Formula	Space group	Case	Theory	Remark	Result
monoclinic ZrO2	P21/c	defect pair of a N atom occupying an O lattice site and a Ga atom occupying a Zr lattice site, charge +3, spin 1/2, on the O site with 3 Zr at a mean 2.09 Å, about C1 symmetry, nucleus: Zr with 6 O at 2.00 to 2.29 Å and 1 N at 2.79 Å, 2.79 Å from the atom with the most spin	r2SCAN on HSE06 geometries	-	quadrupole coupling eQVzz/h of ⁹¹Zr 57.3 MHz; net spin on the atom (in its Voronoi cell) 0.018 electrons
Ir_n (n = 4) on a fluorinated α-Al2O3(0001) slab with 15.3 bridging F per nm²	-	lowest-lying isomer found, unreacted with the support	PBEsol	the same calculation in r2SCAN+rVV10 missed its lab check	binding energy per atom against isolated adatoms (positive if bound) 4.08 eV; energy to detach one atom as an isolated adatom 6.15 eV; energy per atom relative to the bulk metal 4.25 eV; binding energy per atom against free atoms (positive if bound) 4.13 eV; energy to split into adsorbed clusters of 2 and 2 atoms 5.34 eV
hydroxylated m-HfO2(001) with 7.6 bridging OH per nm²	-	reaction O-H* + O-Sn(NMe2)3* → (O)2Sn(NMe2)2* + HNMe2 (later ligand exchange; following O-H* + Sn(NMe2)4 → O-Sn(NMe2)3* + HNMe2; the grafted Sn is bonded to two O and one OH of the surface), computational cell spanning 1.06 nm^2	r2SCAN+rVV10	-	highest occupied level of the slab (before the step, relative to vacuum) -4.72 eV; lowest unoccupied level of the slab (before the step, relative to vacuum) -2.11 eV; change in the cell's outward dipole (at the transition state, from the surface before the step) 0.25 e Å
a single Mg adatom at a B step (with a triangular microfacet) of Ru(0001)	-	-	transition-state theory on r2SCAN+rVV10 with PBEsol's prefactor	this method missed its lab check on barriers; the slab's magnetism may be an artefact	rate per path of hopping along the step's foot (25 °C) 1.2e+08 s⁻¹; rate per path of hopping along the step's foot (100 °C) 9.1e+08 s⁻¹; rate per path of hopping along the step's foot (250 °C) 9.1e+09 s⁻¹; rate per path of hopping along the step's foot (400 °C) 3.3e+10 s⁻¹
bare Ni(100)	-	etch step XeF2(g) → F (on 2 Ni) + XeF (on 2 Ni) (XeF2 breaking its Xe-F bond), 0.96 nm² cell	r2SCAN+rVV10	-	zero-point correction to the reaction energy (from the separated reactants to the product) -0.01 eV
aqueous cleavage of the Ga-O bond of Ga(OH)2(H2O)-OSn(OH)3 (a cluster model of an oxide of In, Ga, Zn or Sn, such as IGZO or ITO) by OH⁻	-	with 3 extra water molecules treated explicitly, 1 mol L⁻¹ etchant, via hydrolysis	PBE0-D3(BJ)/SMD//B3LYP-D4	this method missed its lab check; includes the metal's uptake of water; the metal may hold too few waters; forms with a further bridge, which can be much lower, were left out	Gibbs energy of the product complex relative to the separated reactants (25 °C) -90.0 kJ/mol
trisilylamine adsorbed on fluorinated bixbyite In2O3(111), with 3.4 bridging F per nm²	-	molecularly adsorbed at 0.56 per nm²	rev-vdW-DF2//r2SCAN+rVV10	not checked against measurements; at best metastable, as a reacted form is lower in r2SCAN+rVV10; a bond of the surface opens	adsorption energy (negative if bound) -0.83 eV
h-BN	P63/mmc	defect pair of a vacant B site and an O atom occupying a N lattice site, at the measured lattice, charge -1, spin 1/2, about C2v symmetry, nucleus: N with 3 B at 1.44 to 1.49 Å, 2.47 Å from the atom with the most spin, mean of 2 alike	DD-PBE0 on HSE06 geometries	-	isotropic ¹⁴N hyperfine coupling a 8.31 MHz; axial ¹⁴N hyperfine coupling b (A∥ = a + 2b) 1.30 MHz; quadrupole coupling eQVzz/h of ¹⁴N -0.15 MHz; net spin on the atom (in its Voronoi cell) 0.020 electrons
H-Si(100) surface (2×1, 1 H on each dimer atom)	-	etch step (*Si)2(*SiH)Si• + CH2F2(g) → (*Si)2(*SiH)SiF + CH2F(g) (the dangling bond taking F from CH2F2), lateral cell size: 1.18 nm²	RPBE//r2SCAN+rVV10	r2SCAN+rVV10 missed its lab check on barriers; semilocal DFT tends to lower or remove radicals' barriers	activation barrier (from the adsorbed state) 0.89 eV; transition-state energy (relative to the separated reactants) 1.02 eV; reverse barrier (from the adsorbed products) 1.36 eV; overall barrier (largest rise from any state to a later one, desorption included) 1.02 eV
(V_N + 2F) defect near the interface of Al2O3 with the Al0.25Ga0.75N(0001) substrate	-	in the Al0.25Ga0.75N, 1.5 Å away from interface 1 with Al2O3, gallium face (0001)	r²SCAN	one site in one model; one charge is only metastable; includes a wider rearrangement of the stack; the defect moves or rebonds away from this site; the same calculation in HSE06 missed its lab check	transition level above valence band of Al0.25Ga0.75N (+2/+1) -0.72 eV
a shorted capacitor of tetragonal (P4mm) KNbO3 (001) between SrO-ended SrMoO3(001) electrodes	-	17 cation planes thick, ending in NbO2, cubic perovskite SrMoO3 strained to fit the film, started as one domain, polarity named as it started, planes counted from the interface that the polarization points away from	r2SCAN+rVV10	not checked against measurements; the film split into two opposed domains, so its polarization and field are only means	mean cation Bader charge in cation plane 1 2.76 e; mean cation Bader charge in cation plane 2 0.83 e; mean cation Bader charge in cation plane 3 2.84 e; mean cation Bader charge in cation plane 4 0.83 e; mean cation Bader charge in cation plane 5 2.84 e; mean cation Bader charge in cation plane 6 0.83 e
gas-phase dissociation Mg(SiMe3)Cl → MgCl + SiMe3	-	-	CCSD(T)//ωB97X-D3(BJ)	not checked against measurements	bond dissociation energy at 0 K 2.48 eV
the gas-phase protolysis VCl4 + (CH3)2NNH2 → V(CH3N(CH3)NH)Cl3 + HCl	-	-	ωB97X-D3(BJ)	-	V-Cl distance (reacting bond in the first reactant) 2.12 Å; V-Cl Mayer bond order (reacting bond in the first reactant) 1.20; Hirshfeld charge on the V in the first reactant 0.34 e; H-N distance (reacting bond in the second reactant) 1.01 Å; H-N Mayer bond order (reacting bond in the second reactant) 0.99
transition state in the aqueous oxidation of the Si-Si bond of SiF-Si at a corner of a ten-atom cage cut from silicon and capped with H, as on a (111) face (a cluster model of silicon) by H2SO5	-	3 further explicit waters, etchant at 1 mol/L, its parts already together, one-step oxidation; at this point: 2 Si-O bonds form, Si-Si breaks, O-O breaks and 2 H transfers	ωB97M-V/SMD//B3LYP-D4	-	Si-Si Wiberg bond order (bond to the leaving group) 0.79; intrinsic atomic orbital charge on the central Si 0.82 e; intrinsic atomic orbital charge on the leaving Si 0.18 e; Si-O Wiberg bond order (forming bond) 0.46
reaction [Pt(OH)4(H2O)2] + C3H4O4 ⇌ [Pt(C3H2O4)(OH)2(H2O)2] + 2 H2O in aqueous solution	-	ligand, in any protonation state: malonate	ωB97M-V/SMD//B3LYP-D4 with 12 explicit outer waters	not checked against measurements, and ωB97M-V/SMD's mean absolute error on binding constants is 2.5 log units	log10 of the equilibrium constant at 25 °C 9.2; standard Gibbs energy of reaction at 25 °C -52.4 kJ/mol
gaseous BHBr	-	name: bromohydridoboron	G0W0@ωB97X-D3(BJ)//ωB97X-D3(BJ)	not checked against measurements	binding energy of occupied level 1 (counted from the highest, with levels of like energy grouped) 8.7 eV; binding energy of occupied level 2 (counted from the highest, with levels of like energy grouped) 11.6 eV; binding energy of occupied level 3 (counted from the highest, with levels of like energy grouped) 12.1 eV; binding energy of occupied level 4 (counted from the highest, with levels of like energy grouped) 13.8 eV; binding energy of occupied level 5 (counted from the highest, with levels of like energy grouped) 14.1 eV; binding energy of occupied level 6 (counted from the highest, with levels of like energy grouped) 16.7 eV